Computed values

ZnCdSSe (Cm), at 1 GPa by r²SCAN → first-shell Se bond distance (max.) 2.643 Å, volume change -1.530 %